Calculated properties

With r2SCAN+rVV10, we obtain for the reaction O-H* + Ni(dmap)2 → O-Ni(dmap)* + Hdmap (Ni(dmap)2 = bis(1-dimethylamino-2-propoxo)nickel) on methylated amorphous SiO2 (a model of SiOCH), with 2.8 Si-CH3 and 1.4 OH per nm² (1.45 nm² cell) (remark: one patch of a glass that a learned potential made; the slab may have a lower form) a H-O distance at the transition state (a bond that the reaction forms) of 1.24 Å, a Ni-O distance at the transition state (a bond that the reaction forms) of 2.69 Å, a O-H distance at the transition state (a bond that the reaction breaks) of 1.17 Å, a Ni-O distance at the transition state (a bond that the reaction breaks) of 1.98 Å, a Ni-N distance at the transition state (a bond that the reaction breaks) of 2.08 Å and a lower bound on the transition state's imaginary frequency of 278 cm-1.
Calculations on the reaction Ru(PhEt)* + H2 → RuH(PhEt)* + H* (with that H on an atom that held the fragment) on amorphous WO3 with 4.1 OH per nm² (a model of tungsten's native oxide), carrying the product of Ru(PhEt)(Et-chd) → Ru(PhEt)* + Et-chd (1.46 nm² cell) with r2SCAN+rVV10 (remark: not checked against measurements; a lower path may exist; one patch of a glass that a learned potential made; the precursor's own reaction is doubtful) yield an activation barrier (from the adsorbed state) of 0.56 eV and a transition-state energy (relative to the separated reactants) of 0.46 eV.